Calculated properties

rhombohedral Pt<sub>3</sub>In<sub>4</sub>(0001) surface [R-3m]; r2SCAN meta-GGA; surface energy 0.68 J m⁻²
orthorhombic Sc<sub>2</sub>Ni<sub>3</sub>Si<sub>4</sub>(010) surface [Cmce], non-spin-polarized; r2SCAN meta-GGA; surface energy 1.83 J m⁻²
hexagonal CaPt<sub>2</sub>Si(20-21) surface [P6<sub>2</sub>22]; r2SCAN meta-GGA; surface energy 1.39 J m⁻²
tetragonal AgCd<sub>2</sub>AlS<sub>4</sub>(001) surface [I-42m]; r2SCAN+rVV10; surface energy 0.70 J m⁻²
Ti5Sn3 [P63/mcm], (10-11) surface; r2SCAN meta-GGA (remark: perhaps lowered by a distortion); surface energy 1.67 J m⁻²
orthorhombic SiTe(010) surface [Cmc2<sub>1</sub>]; r2SCAN+rVV10; surface energy 0.16 J m⁻²
La3Th3Si4 [Amm2], (010) surface; r2SCAN meta-GGA; surface energy 1.16 J m⁻²
orthorhombic Fe<sub>3</sub>Co<sub>5</sub>(111) surface [Cmmm]; r2SCAN meta-GGA; surface energy 2.77 J m⁻²
α-ZnP<sub>2</sub>O<sub>6</sub>(10-1) surface; r2SCAN+rVV10; surface energy 0.81 J m⁻²
trigonal PbAs<sub>2</sub>O<sub>6</sub>(10-11) surface [P-31m]; r2SCAN meta-GGA; surface energy 0.57 J m⁻²
tetragonal MgHgZn<sub>2</sub>Te<sub>4</sub>(102) surface [I-42m]; r2SCAN+rVV10; surface energy 0.39 J m⁻²
monoclinic V<sub>7</sub>W<sub>2</sub>Mo<sub>2</sub>(001) surface [C2/m]; r2SCAN meta-GGA; surface energy 3.03 J m⁻²
monoclinic SbAs<sub>3</sub>Te<sub>6</sub>(20-3) surface [P2<sub>1</sub>/m]; r2SCAN+rVV10; surface energy 0.23 J m⁻²
cubic Mg<sub>3</sub>GaN(310) surface [Pm-3m]; r2SCAN meta-GGA; surface energy 1.12 J m⁻²
monoclinic MnFe<sub>3</sub>Al(120) surface [P2<sub>1</sub>/c]; r2SCAN meta-GGA; surface energy 2.15 J m⁻²
L10 FeNi [P4/mmm], (100) surface; r2SCAN meta-GGA; surface energy 2.57 J m⁻²
C15 ThRu<sub>2</sub>(331) surface; r2SCAN meta-GGA; surface energy 1.76 J m⁻²
trigonal Sc<sub>3</sub>CuGa<sub>2</sub>(01-14) surface [P-3m1]; r2SCAN meta-GGA; surface energy 1.35 J m⁻²
cubic PdZrF<sub>6</sub>(01-12) surface [Fm-3m]; r2SCAN meta-GGA; surface energy 0.39 J m⁻²
tetragonal Zn<sub>4</sub>MnTe<sub>4</sub>Se(132) surface [I-4]; r2SCAN meta-GGA; surface energy 0.34 J m⁻²
tetragonal MnIrO<sub>4</sub>(110) surface [I4<sub>1</sub>md]; r2SCAN meta-GGA; surface energy 1.83 J m⁻²
orthorhombic Ta<sub>3</sub>NiB<sub>3</sub>(001) surface [Cmcm], non-spin-polarized; r2SCAN meta-GGA; surface energy 3.42 J m⁻²
cubic Na<sub>2</sub>WO<sub>4</sub>(110) surface [Fd-3m]; r2SCAN meta-GGA; surface energy 0.66 J m⁻²
MnIr2Al4 [R-3m], (0001) surface; r2SCAN meta-GGA; surface energy 1.79 J m⁻²
orthorhombic (N<sub>2</sub>H<sub>6</sub>)(AsF<sub>3</sub>)F<sub>2</sub>(010) surface [Pnn2]; r2SCAN meta-GGA; surface energy 0.11 J m⁻²
tetragonal Ba<sub>3</sub>GaO<sub>5</sub>(112) surface [I4/mcm]; r2SCAN meta-GGA; surface energy 0.65 J m⁻²
cubic ordered AlAs<sub>0.875</sub>P<sub>0.125</sub>(110) surface [F-43m]; r2SCAN meta-GGA; surface energy 0.88 J m⁻²
orthorhombic Pb<sub>4</sub>Ti<sub>2</sub>Sb<sub>2</sub>O<sub>13</sub>(001) surface [Imm2]; r2SCAN+rVV10; surface energy 1.07 J m⁻²
tetragonal LiMn<sub>2</sub>O<sub>4</sub>(110) surface [I4<sub>1</sub>/amd]; r2SCAN meta-GGA (remark: perhaps lowered by a distortion); surface energy 0.67 J m⁻²
tetragonal Ba<sub>2</sub>Sr<sub>2</sub>Bi<sub>2</sub>O(001) surface [I4/mmm]; r2SCAN+rVV10; surface energy 0.40 J m⁻²
cubic NaWO<sub>3</sub>(211) surface; r2SCAN meta-GGA; surface energy 1.45 J m⁻²
orthorhombic NaTlS<sub>3</sub>(001) surface [Cmc2<sub>1</sub>]; r2SCAN+rVV10 (remark: perhaps lowered by a distortion); surface energy 0.48 J m⁻²